Calculated properties

Ru(0001)-(2×2) with 0.25 ML of O in hcp sites, surface Ru atom (bonded to O and 9 Ru, and to Cl of the adsorbate; 1.1 Å below the adsorbate-free surface's top heavy atom; one of 2 alike) beside reacted SOCl2 (split into OS (on Ru) and 2 × Cl (on Ru)), coverage 0.99 per nm² / r²SCAN ΔSCF on r²SCAN+rVV10 geometries (remark: other products may be lower) / Fermi-referenced Ru 3d5/2 XPS binding energy calibrated to a single measured peak: 280.12 eV / Ru 3d5/2 core-level shift with respect to the substrate line: 0.13 eV / initial-state component of the Ru 3d5/2 binding energy shift with respect to the substrate line: 0.19 eV / final-state contribution to the Ru 3d5/2 core-level shift relative to the substrate peak: -0.06 eV
bare RuAl(110), surface Ru atom (bonded to H, 6 Al and 4 Ru; level with the adsorbate-free surface's top heavy atom; one of 2 alike) beside reacted HI (split into I (on Ru) and H (on Ru)), coverage 1.00 per nm² / PBEsol ΔSCF on r²SCAN+rVV10 geometries (remark: its lab check passed, but had no case like this; its calibration, in a metal, may not carry over; other products may be lower) / Fermi-referenced Ru 3d5/2 XPS binding energy calibrated to a single measured peak: 278.63 eV
gaseous dicarbonyl(cyclopentadienyl)(ethyl)ruthenium (RuCpEt(CO)2), Ru atom (bonded to 8 C), isolated molecule / RPBE ΔSCF on r²SCAN+rVV10 geometries (remark: its lab check passed, but lacked some of these elements; its calibration, in a metal, may not carry over; less sure for a transition metal in a compound) / vacuum-referenced Ru 3d5/2 core-level binding energy calibrated against one experimental peak: 287.07 eV